Computed values

## Si30N39H31 glass (2.412 g/cc)
r²SCAN+rVV10 results
remark: a learned potential made the glass
dielectric constant (electronic part): 3.85
total static dielectric constant: 7.36